First-principles data

Within r2SCAN on HSE06 geometries, a complex of B-site Si and H in an interstitial position (Si_B–H_i) in BN in No. 216 (charge +1, spin 1/2, about C3v symmetry, nucleus: N with 3 B at 1.57 Å and 1 Si at 1.70 Å, 3.32 Å from the atom with the most spin) (remark: this charge is never the stable one; in a test radical the isotropic part was over 25% off the all-electron value) is found to have an isotropic hyperfine parameter A_iso of ¹⁴N of 5.04 MHz and a ¹⁴N dipolar HFCC A_dip (A∥ = A_iso + 2A_dip) of 0.38 MHz.
Within DD-PBE0 on HSE06 geometries, Al-site Ag (Ag_Al) in wurtzite AlN (charge +1, spin 3/2, about C3v symmetry, nucleus: N with 4 Al at 1.87 to 1.90 Å, 4.8 Å from the atom with the most spin, mean of 6 alike) is found to have an isotropic hyperfine parameter A_iso of ¹⁴N of 0.75 MHz, a ¹⁴N dipolar HFCC A_dip (A∥ = A_iso + 2A_dip) of 0.65 MHz, a ¹⁴N NQCC of -0.06 MHz and a net unpaired spin inside the atomic Voronoi polyhedron of 0.032 electrons.
A complex of Ga-site Al and Ga-site Li (Al_Ga–Li_Ga) in wurtzite GaN (charge -1, spin 1/2, about C1 symmetry, nucleus: N with 4 Ga at 1.95 to 1.96 Å, 2.99 Å from the atom with the most spin, the lower in isotropic coupling's size of 2 such) was studied in DFT-HSE06, where its isotropic hyperfine parameter A_iso of ¹⁴N equals 4.01 MHz, its ¹⁴N dipolar HFCC A_dip (A∥ = A_iso + 2A_dip) equals 2.45 MHz, its ¹⁴N NQCC equals 0.20 MHz, its asymmetry of the EFG tensor equals 0.27, its net unpaired spin inside the atomic Voronoi polyhedron equals 0.042 electrons and its integrated s spin density inside the atomic PAW sphere equals 0.002 electrons.
Ni on Si's site in Si2N2O in Cmc21 (charge +1, spin 5/2, about C1 symmetry, nucleus: N with 2 Si at 1.75 Å and 1 Ni at 1.85 Å, 1.85 Å from the atom with the most spin) was studied in DD-PBE0 on HSE06 geometries, where its isotropic hyperfine parameter A_iso of ¹⁴N equals 10.9 MHz, its ¹⁴N dipolar HFCC A_dip (A∥ = A_iso + 2A_dip) equals 5.91 MHz, its ¹⁴N NQCC equals 3.59 MHz and its net unpaired spin inside the atomic Voronoi polyhedron equals 0.775 electrons.
Within r2SCAN on HSE06 geometries, a complex of Si-site C and Si-site Hf (C_Si–Hf_Si) in β-Si3N4 (charge +1, spin 1/2, about C1 symmetry, nucleus: N with 2 Si at 1.70 to 1.71 Å and 1 Hf at 1.99 Å, 2.67 Å from the atom with the most spin) (remark: in a test radical the isotropic part was over 25% off the all-electron value) is found to have an isotropic hyperfine parameter A_iso of ¹⁴N of 13.2 MHz and a ¹⁴N dipolar HFCC A_dip (A∥ = A_iso + 2A_dip) of 7.07 MHz.
A complex of O-site N and In-site Ti (N_O–Ti_In) in bixbyite In2O3 (charge +1, spin 1/2, on the In site with 6 O at a mean 2.19 Å, about C1 symmetry, nucleus: N with 1 Ti at 2.02 Å and 3 In at 2.21 to 2.50 Å, part of the defect and with the most spin) was studied in r2SCAN on HSE06 geometries (remark: this charge is never the stable one; in a test radical the isotropic part was over 25% off the all-electron value), where its isotropic hyperfine parameter A_iso of ¹⁴N equals 47.2 MHz and its ¹⁴N dipolar HFCC A_dip (A∥ = A_iso + 2A_dip) equals 35.6 MHz.
A complex of O-site N and Zr-site Y (N_O–Y_Zr) in ordered Hf0.5Zr0.5O2 in No. 7 (polar orthorhombic phase, Hf and Zr in alternate (001) planes, charge +3, spin 1/2, on the O site with 1 Hf and 2 Zr at a mean 2.11 Å, about C1 symmetry, nucleus: N with 2 O at 1.33 to 1.35 Å, 2 Hf at 2.25 to 2.72 Å and 1 Y at 2.35 Å, part of the defect and with the most spin) was studied in r2SCAN on HSE06 geometries (remark: in a test radical the isotropic part was over 25% off the all-electron value), where its isotropic hyperfine parameter A_iso of ¹⁴N equals 41.4 MHz and its ¹⁴N dipolar HFCC A_dip (A∥ = A_iso + 2A_dip) equals 33.7 MHz.